First-principles data

With PW91, we obtain for Zn2SSe(11-20) in #160 (7.8 Å thin film) an electron affinity χ of 3.7 eV.
With r²SCAN, we obtain for KYS2(11-20) in #166 (4.1 Å thin film) an electron affinity χ of 2.0 eV.
Calculations on K2BrI(110) in #123 (5.9 Å thin film) with GGA-PBE yield an electron affinity χ of 1.9 eV.
With GGA-PBEsol, we obtain for the (010) surface of cotunnite-type CaH2 in Pnma (8.9 Å film) an electron affinity χ of 1.3 eV.
With GGA-PBE, we obtain for Cs5ClBr4(100) in #87 (5.6 Å thin film) an electron affinity χ of 0.3 eV.
With r²SCAN, we obtain for the (100) surface of BaMgSi in P4/nmm (4.6 Å film) an electron affinity χ of 1.4 eV.
Calculations on a nanosheet of WSSe with GGA-PBEsol (remark: doubtful) yield an electron affinity χ of 3.3 eV.
Calculations on a nanosheet of MgZnCl4 with HSE03 yield an electron affinity χ of 2.7 eV.
With GGA-PBEsol, we obtain for HgGaAlO4(11-20) in #160 (4.7 Å thin film) an electron affinity χ of 5.0 eV.
Calculations on Ga2NAs(11-20) in #156 (5.4 Å thin film) with r2SCAN+rVV10 yield an electron affinity χ of 4.5 eV.
Calculations on a sheet of InTe in P63/mmc (3 layers) with PBE+D3 yield an electron affinity χ of 4.1 eV.
With HSE06, we obtain for the (110) surface of SnSSe in I41md (5.3 Å film) an electron affinity χ of 4.4 eV.
Calculations on a nanosheet of Ga2TeS with HSE06@PBE (remark: doubtful) yield an electron affinity χ of 3.5 eV.
With HSE06@PBE, we obtain for SnGeO4(001) in #14 (9.8 Å thin film) an electron affinity χ of 6.5 eV.
Calculations on In2GaAs3(11-20) in #156 (4.3 Å thin film) with LDA yield an electron affinity χ of 3.9 eV.
Calculations on Ge2N2O(110) in #36 (19.7 Å thin film) with optB86b-vdW yield an electron affinity χ of 4.5 eV.
Calculations on a nanosheet of W2MoS5Se in #8 (2-layer) with r2SCAN+D3(BJ) (remark: doubtful) yield an electron affinity χ of 3.9 eV.
With LDA, we obtain for a nanosheet of 1T-SnS2 (2-layer) an electron affinity χ of 5.6 eV. Experiment gives SnS2 (P-3m1) an electron affinity of 4.16 eV (single crystal, 300 K, slight surface contamination, possible band bending, XPS and IPES).
Calculations on CsHClF(010) in #46 (3.4 Å thin film) with HSE06 yield an electron affinity χ of 1.4 eV.
Calculations on the (11-20) surface of 9R-ZnS in R3m (5.6 Å film) with LDA yield an electron affinity χ of 3.7 eV. When ZnS (phase not stated) is measured, the electron affinity is 3.9 eV (300 K).
Calculations on a gallium-on-platinum substitution (next to 3 S and 3 Se) in a sheet of Pt4S4TeSe3 (8.33% Ga doping) with HSE03 (remark: doubtful: the cells may be in different spin or electronic states, so their differences needn't come from the stated change) yield an electron affinity χ of 6.5 eV.
With GGA-PBE, we obtain for the (0001) surface of beta-Ge3N4 in P63/m (7.7 Å film) an electron affinity χ of 5.1 eV.
With PBE+D3, we obtain for CuH(10-10) in #186 (9.8 Å thin film) an electron affinity χ of 3.8 eV.
With r²SCAN, we obtain for Cd5S4Se(11-20) in #160 (6.2 Å thin film) an electron affinity χ of 3.9 eV.